Q: What does r2SCAN give for the (11-20) surface of MgZnO2 (space group R-3m) (6.0 Å film)?
A: The ionization potential (IP) is 5.04 eV.

Q: What does PET-OMat-S (machine-learned potential) give for orthorhombic TiMoSi4 (space group #22)?
A: The ΔEf is -0.53 eV atom⁻¹.

Q: What does revPBE give for the (11-20) surface plane of rhombohedral Al2AsBi (space group #160) (4.2-Å-thick slab) (remark: doubtful: it includes the strain energy of another functional's geometry)?
A: The surface energy per unit area is 0.27 J m⁻².

Task: estimate the vdW-DF result for the (0001) surface of beta-Sn3N4 (space group P63/m) (5.2 Å film).
Answer: work function Φ 5.67 eV

Task: estimate the spline MEAM (force field) result for the (111) surface plane of cubic Mo (space group #229) (7.2-Å-thick slab).
Answer: surface energy per unit area 3.22 J m⁻²
Experiment gives Mo (Im-3m) a mean surface energy of 2.6 J/m².

Q: What does PBE give for the (001) surface plane of monoclinic Li2CrO3 (space group #15) (7.0-Å-thick slab)?
A: The electron affinity χ is 3.54 eV.

Q: What does PW91 give for monoclinic ZrTiN2 (space group #6)?
A: The N(E) within ~0.4 eV of EF is 0.412 states/eV per atom.

Task: estimate the SevenNet-0 (machine-learned potential) result for a neutral Mg vacancy in MgTa2O6 (space group Pmn21) (36-atom cell, from the pure elements).
Answer: formation energy E_f 6.80 eV

Task: estimate the PET-MAD-S 1.6 (machine-learned potential) result for P substituting for S in hexagonal TaMoS2Se2 (space group #187) (1 of 8 replaced) (remark: doubtful: it includes the strain energy of another functional's geometry).
Answer: energy of substitution 1.92 eV

Task: estimate the PBE result for the (100) surface of Nb4CN2 (space group I4/mmm) (6.6 Å film).
Answer: mean distance to the closest neighbouring atom 2.127 Å, separation of the film's two opposite outermost atomic planes 4.777 Å and shortest interatomic distance d_min 2.073 Å

Task: estimate the PBEsol result for Al substituting for Cd (site 2 of 2) in trigonal CdHgSe2 (space group #156) (1 of 8 replaced).
Answer: calculated HOMO-LUMO gap 0.000 eV

Task: estimate the AM05 result for tetragonal TiWRuCu (space group #99) (remark: doubtful: it includes the strain energy of another functional's geometry).
Answer: ΔEf 0.06 eV atom⁻¹

Q: What does PBE+D3(BJ) give for a sheet of Hf2ZrSe6 (space group C2/m) (2 layers)?
A: The electron affinity χ is 5.11 eV.

Q: What does rev-vdW-DF2 give for monoclinic W2S3Se (space group #6)?
A: The volume is 18.7 Å³ per atom.

Q: What does PBEsol give for a neutral Hf vacancy in a sheet of HfZrN2Cl2 (24-atom cell)?
A: The total spin moment per cell is 2 μB and the largest local magnetic moment (spin contribution) is 0.170 μB.

Task: estimate the vdW-DF2 result for an ultrathin sheet of rhombohedral MoS2 (4 monolayers).
Answer: calculated lowest direct band-gap energy E_dir 1.292 eV